{"formula": "CO on Al/Co-terminated CoAl(110) with 6.6 preadsorbed O atoms/nm²", "case": "0.91 nm² surface supercell", "xc": "rev-vdW-DF2", "remark": "the program warned about an electronic state", "Bader net charge Q_ads [e]": -0.32, "change in work function due to adsorption [eV]": 0.20, "highest harmonic wavenumber of the adsorbate [1/cm]": 1967}
{"formula": "H2 adsorbed on the clean GaAs(110) surface", "case": "non-dissociative adsorption, θ = 0.74 nm⁻²", "xc": "r2SCAN+rVV10", "sum of the net atomic Bader charges over the adsorbate [e]": -0.01, "E_vac(after adsorption) − E_vac(before adsorption) [eV]": -0.05}
{"formula": "CH2OH adsorbed on the (0001) face of ruthenium after preadsorption of 1.9 C5H4CH3 groups per nm²", "case": "1.59 nm² surface supercell", "xc": "rev-vdW-DF2", "Bader net charge Q_ads [e]": -0.30, "change in work function due to adsorption [eV]": -0.08, "highest harmonic wavenumber of the adsorbate [1/cm]": 3485}
{"formula": "HCl adsorbed on Si-terminated IrSi(011) (axes b < a < c) precovered with 12.7 F per nm²", "case": "1.57 nm² cell", "xc": "rev-vdW-DF2", "remark": "the surface itself rearranges; the layer rearranges into a lower form than its reference; the layer has a lower arrangement that the search missed; the search may have missed a lower arrangement of the layer; may include a further rebuilding of the surface; the layer is metastable", "Bader net charge Q_ads [e]": 0.01, "change in work function due to adsorption [eV]": 0.15, "highest harmonic wavenumber of the adsorbate [1/cm]": 2841}
{"formula": "CH3 adsorbed on Al-terminated γ-TiAl(110) precovered with 4.4 Al(CH3) per nm²", "case": "1.37 nm² cell", "xc": "rev-vdW-DF2", "Bader net charge Q_ads [e]": -0.75, "change in work function due to adsorption [eV]": 0.10, "highest harmonic wavenumber of the adsorbate [1/cm]": 3008}
{"formula": "H adatom on Ir(211) precovered with 8.2 CH3 per nm²", "case": "1.09 nm² surface supercell", "xc": "rev-vdW-DF2", "Bader net charge Q_ads [e]": -0.11, "change in work function due to adsorption [eV]": 0.01, "highest harmonic wavenumber of the adsorbate [1/cm]": 1469}
{"formula": "atomic N adsorbed on GaN(0001), with H on three in four of the top Ga atoms", "case": "areal density of adsorbates: 0.95 nm⁻²", "xc": "r2SCAN+rVV10", "remark": "the slab has an unscreened polarization field; at best metastable, as a reacted form is lower in r2SCAN+rVV10; a bond of the surface opens", "sum of the net atomic Bader charges over the adsorbate [e]": -0.74, "E_vac(after adsorption) − E_vac(before adsorption) [eV]": -0.04, "absolute value of the Hirshfeld magnetic moment on the adsorbate [Bohr magnetons]": 0.60}
{"formula": "SiH3SiH2SiH2 adsorbed on Co/Si-terminated CoSi(100) precovered with 3.2 Me-amd per nm²", "case": "1.56 nm² cell, Me-amd: N,N'-dimethylacetamidinate", "xc": "rev-vdW-DF2", "remark": "the layer has a lower arrangement that the search missed", "Bader net charge Q_ads [e]": -0.33, "change in work function due to adsorption [eV]": 0.42, "highest harmonic wavenumber of the adsorbate [1/cm]": 2191}
{"formula": "atomic N adsorbed on hydroxylated α-Al2O3(1-102), with 4.1 terminal OH and 4.1 bridging OH per nm²", "case": "areal density of adsorbates: 0.82 nm⁻²", "xc": "r2SCAN+rVV10", "remark": "at best metastable, as a reacted form is lower in r2SCAN+rVV10; a bond of the surface opens", "sum of the net atomic Bader charges over the adsorbate [e]": -0.55, "E_vac(after adsorption) − E_vac(before adsorption) [eV]": -0.06, "absolute value of the Hirshfeld magnetic moment on the adsorbate [Bohr magnetons]": 0.74}
{"formula": "hexafluoroacetylacetone (enol) adsorbed on bare monoclinic HfO2(001)", "case": "non-dissociative adsorption, θ = 0.95 nm⁻²", "xc": "r2SCAN+rVV10", "remark": "the surface is metastable, as it has a lower form; at best metastable, as a reacted form is lower in r2SCAN+rVV10; a bond of the surface opens", "sum of the net atomic Bader charges over the adsorbate [e]": -0.25, "E_vac(after adsorption) − E_vac(before adsorption) [eV]": -0.26}
{"formula": "SF6-adsorbed hydroxylated bixbyite Y2O3 (111) surface, 3.1 bridging OH groups/nm²", "case": "non-dissociative adsorption, θ = 0.52 nm⁻²", "xc": "r2SCAN+rVV10", "remark": "at best metastable, as a reacted form is lower in r2SCAN+rVV10", "sum of the net atomic Bader charges over the adsorbate [e]": -0.06, "E_vac(after adsorption) − E_vac(before adsorption) [eV]": -0.13}
{"formula": "CH adsorbed on the Ru/Si-terminated (110) facet of RuSi with CsCl-type structure at an Si precoverage of 14.4 per nm²", "case": "0.97 nm² surface supercell", "xc": "rev-vdW-DF2", "remark": "the surface itself rearranges; an adsorbed state may be short-lived", "Bader net charge Q_ads [e]": -1.90, "change in work function due to adsorption [eV]": -0.14, "highest harmonic wavenumber of the adsorbate [1/cm]": 2963}
{"formula": "Al(C2H5)3 on Al/Ir-terminated IrAl(110) with 2.9 preadsorbed CH2CHCH2 per nm²", "case": "1.02 nm² surface supercell", "xc": "rev-vdW-DF2", "remark": "an adsorbed state may be short-lived; it may split as it lands", "Bader net charge Q_ads [e]": -0.12, "change in work function due to adsorption [eV]": 0.61, "highest harmonic wavenumber of the adsorbate [1/cm]": 2992}
{"formula": "Al(C2H5)F adsorbed on Al/Ru-terminated RuAl(110)", "xc": "rev-vdW-DF2", "Bader net charge Q_ads [e]": 0.63, "work-function difference between the surface with and without the adsorbate, one adsorbate per 1.01 nm² [eV]": 0.13, "highest harmonic wavenumber of the adsorbate [1/cm]": 2975}
{"formula": "adsorbed atomic F on Si-terminated TaSi2(10-12) precovered with 3.9 × 10¹⁴ Cl atoms/cm²", "case": "1.53 nm² surface supercell", "xc": "rev-vdW-DF2", "Bader net charge Q_ads [e]": -0.87, "change in work function due to adsorption [eV]": -0.10, "highest harmonic wavenumber of the adsorbate [1/cm]": 595}
{"formula": "aminobenzene adsorbed on the pristine ZrN(100) surface", "case": "non-dissociative adsorption, θ = 0.73 nm⁻²", "xc": "r2SCAN+rVV10", "sum of the net atomic Bader charges over the adsorbate [e]": -0.40, "adsorbate-induced work function change [eV]": -0.10}
{"formula": "WCl5 on the Ge(100)-(2×1):H surface, one H on every dimer atom", "case": "non-dissociative adsorption, θ = 0.78 nm⁻²", "xc": "r2SCAN+rVV10", "sum of the net atomic Bader charges over the adsorbate [e]": -0.24, "E_vac(after adsorption) − E_vac(before adsorption) [eV]": 0.66, "absolute value of the Hirshfeld magnetic moment on the adsorbate [Bohr magnetons]": 0.99}
{"formula": "NbCl5 on an initially clean (111) surface of CoSi2, topmost layers Si-Co-Si", "case": "non-dissociative adsorption, θ = 0.91 nm⁻²", "xc": "r2SCAN+rVV10", "remark": "partly dissociated, with a bond stretched by over 18%; at best metastable, as a reacted form is lower in r2SCAN+rVV10", "sum of the net atomic Bader charges over the adsorbate [e]": -1.56, "adsorbate-induced work function change [eV]": 0.20, "absolute value of the Hirshfeld magnetic moment on the adsorbate [Bohr magnetons]": 0.73}
{"formula": "HCOOH(ad) on a Mo(110) slab preloaded with 2.3 C5H4Et groups per nm²", "case": "1.75 nm² surface supercell", "xc": "rev-vdW-DF2", "Bader net charge Q_ads [e]": -1.06, "change in work function due to adsorption [eV]": 0.11, "highest harmonic wavenumber of the adsorbate [1/cm]": 3452}
{"formula": "B2H6 on θ-TaN(0001) with a full NH layer in place of the next N layer", "case": "non-dissociative adsorption, θ = 1.12 nm⁻²", "xc": "r2SCAN+rVV10", "remark": "an idealized termination", "sum of the net atomic Bader charges over the adsorbate [e]": -0.03, "adsorbate-induced work function change [eV]": 0.13}
{"formula": "iPrOH adsorbed on bare Pd(111)", "case": "coverage 0.95 per nm², intact", "xc": "r2SCAN+rVV10", "sum of the net atomic Bader charges over the adsorbate [e]": 0.06, "adsorbate-induced work function change [eV]": -0.98}
{"formula": "SiH2I on the Si-terminated (112) surface of tetragonal WSi2 bearing 9.6 CO species per nm²", "case": "1.24 nm² surface supercell", "xc": "rev-vdW-DF2", "remark": "the surface itself rearranges; the layer rearranges into a lower form than its reference; an adsorbed state may be short-lived; the layer has a lower arrangement that the search missed; the search may have missed a lower arrangement of the layer; may include a further rebuilding of the surface; the layer is metastable", "Bader net charge Q_ads [e]": 0.23, "change in work function due to adsorption [eV]": -0.24, "highest harmonic wavenumber of the adsorbate [1/cm]": 2203}
{"formula": "SiH3Cl adsorbed on Si-terminated PtSi(011) (axes b < a < c) precovered with 15.8 Si per nm²", "case": "1.58 nm² cell", "xc": "rev-vdW-DF2", "remark": "the search may have missed a lower arrangement of the layer", "Bader net charge Q_ads [e]": -0.04, "change in work function due to adsorption [eV]": -0.10, "highest harmonic wavenumber of the adsorbate [1/cm]": 2191}
{"formula": "Mo(CO)6/monolayer WS2, freestanding", "case": "non-dissociative adsorption, θ = 0.72 nm⁻²", "xc": "r2SCAN+rVV10", "sum of the net atomic Bader charges over the adsorbate [e]": -0.02, "E_vac(after adsorption) − E_vac(before adsorption) [eV]": -0.03}
{"formula": "CH3CH(CH3)NC(CH2)NC(CH2)CH3 adsorbed on Al/Cu-terminated η2-CuAl(001) (axes b < c < a)", "xc": "rev-vdW-DF2", "Bader net charge Q_ads [e]": -1.69, "work-function difference between the surface with and without the adsorbate, one adsorbate per 1.48 nm² [eV]": -0.43, "highest harmonic wavenumber of the adsorbate [1/cm]": 3171}
{"formula": "OH adsorbed on bare Nb(110)", "case": "coverage 0.81 per nm², intact", "xc": "r2SCAN+rVV10", "sum of the net atomic Bader charges over the adsorbate [e]": -0.73, "adsorbate-induced work function change [eV]": -0.36, "absolute value of the Hirshfeld magnetic moment on the adsorbate [Bohr magnetons]": 0.00}
{"formula": "phenol adsorbed on Si(111), with one H on each top Si atom", "case": "coverage 0.87 per nm², intact", "xc": "r2SCAN+rVV10", "sum of the net atomic Bader charges over the adsorbate [e]": 0.00, "E_vac(after adsorption) − E_vac(before adsorption) [eV]": 0.03}
{"formula": "aniline adsorbed on TiN(111), with a full layer of F in the places of the next N", "case": "non-dissociative adsorption, θ = 1.08 nm⁻²", "xc": "r2SCAN+rVV10", "remark": "an idealized termination", "sum of the net atomic Bader charges over the adsorbate [e]": 0.06, "adsorbate-induced work function change [eV]": 0.28}
{"formula": "RhCl(CO)2 on Al/Rh(211) at an Al precoverage of 5.6 atoms/nm²", "case": "1.07 nm² surface supercell", "xc": "rev-vdW-DF2", "remark": "a ligand is bound by another atom than usual; an adsorbed state may be short-lived; it may split as it lands", "Bader net charge Q_ads [e]": -1.66, "change in work function due to adsorption [eV]": 0.53, "highest harmonic wavenumber of the adsorbate [1/cm]": 1986}
{"formula": "pyridine adsorbed on AlN(0001), with OH on three in four of the top Al atoms and H2O on the rest", "case": "coverage 1.00 per nm², intact", "xc": "r2SCAN+rVV10", "remark": "the slab has an unscreened polarization field; the surface is metastable, as it has a lower form", "sum of the net atomic Bader charges over the adsorbate [e]": 0.09, "E_vac(after adsorption) − E_vac(before adsorption) [eV]": -1.03}
{"formula": "nitrogen adatom on the clean GaSb (110) surface", "case": "areal density of adsorbates: 0.63 nm⁻²", "xc": "r2SCAN+rVV10", "remark": "a bond of the surface opens", "sum of the net atomic Bader charges over the adsorbate [e]": -1.52, "E_vac(after adsorption) − E_vac(before adsorption) [eV]": -0.08, "absolute value of the Hirshfeld magnetic moment on the adsorbate [Bohr magnetons]": 0.13}
{"formula": "atomic Si adsorbed on Si-terminated Mo3Si(110) precovered with 5.9 O per nm²", "case": "1.35 nm² surface supercell", "xc": "rev-vdW-DF2", "Bader net charge Q_ads [e]": -0.08, "change in work function due to adsorption [eV]": 0.02, "highest harmonic wavenumber of the adsorbate [1/cm]": 318}